Simulation summary

cubic HfNi4Au [F-43m, No. 216], point defect V_Ni^{0}, 24-atom cell, μ_i = μ_i(pure element) | MACE-MPA-0 (machine-learned potential) | formation energy 1.42 eV
orthorhombic TiTaPt2Al4 [Pmm2, No. 25], point defect V_Al^{0} (site 2 of 4), 32-atom cell, μ_i = μ_i(pure element) | r²SCAN | formation energy 2.29 eV
tetragonal MgLaSn6 [P4/mmm, No. 123], point defect Mg_La^{0}, 32-atom cell, μ_i = μ_i(pure element) | AM05 (remark: doubtful: it includes the strain energy of another functional's geometry) | formation energy 2.65 eV
monoclinic Pb7Se5Te2 [C2/m, No. 12], point defect V_Te^{0}, 42-atom cell, μ_i = μ_i(pure element) | MACE-MPA-0 (machine-learned potential) | formation energy 1.37 eV
trigonal Y3IrPdAgIn3 [P3, No. 143], point defect Ir_i^{0}, 27-atom cell, μ_i = μ_i(pure element) | r²SCAN+D3(BJ) | formation energy 1.48 eV
TiWRu3Co3 [P4mm], neutral Ti vacancy, 32-atom cell, from the pure elements | MACE-MPA-0 (machine-learned potential) | formation energy 3.80 eV
tetragonal TiPt12In3 [P4/mmm, No. 123], point defect V_Pt^{0} (site 3 of 5), 32-atom cell, μ_i = μ_i(pure element) | r²SCAN+rVV10 (remark: doubtful: it includes the strain energy of another functional's geometry) | formation energy 1.48 eV
triclinic Ga5Al2As4Sb3 [P1, No. 1], point defect V_As^{0} (site 2 of 4), 42-atom cell, μ_i = μ_i(pure element) | MS-B86bl (remark: doubtful: it includes the strain energy of another functional's geometry) | formation energy 2.96 eV
monoclinic ordered In0.25Al0.75N [P2_1, No. 4], point defect In_Al^{0} (site 1 of 3), 32-atom cell, μ_i = μ_i(pure element) | vdW-DF-C09 (remark: doubtful: it includes the strain energy of another functional's geometry) | formation energy 3.49 eV
La8SbP3Te4 [R-3m], neutral La vacancy (next to 2 P, 1 Sb and 3 Te), 32-atom cell, from the pure elements | mBEEF (remark: doubtful: it includes the strain energy of another functional's geometry) | formation energy 2.97 eV
WSTe, point defect V_W^{0} (12-fold site) in a sheet, 36-atom cell, μ_i = μ_i(pure element) | vdW-DF-cx (remark: doubtful: it includes the strain energy of another functional's geometry) | formation energy 3.66 eV
dhcp Al, point defect V_Al^{0} (site 1 of 2), 36-atom cell, μ_i = μ_i(pure element) | PBEsol | formation energy 0.78 eV
YMnSi [Pnma], neutral Mn interstitial, 24-atom cell, from the pure elements | PBEsol (remark: doubtful) | formation energy 1.69 eV
SrY2Al9 [R-3m], neutral Sr vacancy, 48-atom cell, from the pure elements | r²SCAN | formation energy 1.84 eV
Mg3Y3RhCuZn [P3], neutral Rh-on-Mg antisite, 27-atom cell, from the pure elements | HSE06 (remark: doubtful: it includes the strain energy of another functional's geometry) | formation energy -0.72 eV
tetragonal BaGaAlS4 [P4/nbm, No. 125], point defect Ga_i^{0}, 28-atom cell, μ_i = μ_i(pure element) | r²SCAN+D3(BJ) | formation energy 2.05 eV